4H-silicon carbide, As–O complex (As_Si–O_C), 4H polytype, charge +1, on the C site with 4 Si at 1.88 to 1.90 Å and the Si site with 4 C at 1.88 to 1.89 Å, atom: As with 3 C at 1.95 to 1.97 Å, part of the defect
functional: HSE06 ΔSCF on r²SCAN geometries
remark: such values missed their lab check
As 3d core-level binding energy shift relative to substitutional As on the Si site in charge state +1: -1.64 eV

surface-bound cyclo[CH(SiI)CHCHCHCH] on the Si-terminated RhSi(011) slab (MnP-type bulk cell with b < a < c)
functional: RPBE//rev-vdW-DF2
remark: the same calculation in rev-vdW-DF2 missed its lab check
formation energy with HI(g), SiH4(g), CH4(g) and H2(g) as reference species: 5.20 eV